Task: estimate the HSE06 result for monoclinic ordered ZnSi0.5Ge0.5N2 [Pc] (remark: doubtful: it includes the strain energy of another functional's geometry).
Answer: mixing enthalpy with respect to Pna21 ZnGeN2 and Pna21 ZnSiN2 1.924 meV atom⁻¹